Simulation summary

When a neutral vacant Hg site (Va(Hg)) in Sr2HgO2Br2 in C2/m, No. 12 (28-atom cell) is calculated with DFT-HSE06, the mean outward shift of the defect site's first shell of neighbours is 0.159 Å and the largest shift of a host atom is 0.159 Å.